Calculations on 2H-niobium(IV) selenide (space group P63/mmc) with r2SCAN+rVV10 yield a density of 6.14 g/cc, a formation energy ΔEcp relative to the most competing phases of -46 meV/atom, an E_coh of 5.07 eV atom⁻¹ and a DOS at EF of 0.28 per eV per atom. Experiment gives NbSe2 (P63/mmc) a density of 6.25 g/cm³.